DFT (PBEsol) run on W4Ru6NiPt (P1) finished: mean atomic volume = 14.1 Å^3/atom